CTa2Zr (space group Cmmm, No. 65), under biaxial strain of +2% in the (001) plane, other dimensions fixed; LDA; density of states within about 0.2 eV of the Fermi level 0.598 states/eV per atom; mean Fermi velocity 3.260 10⁵ m/s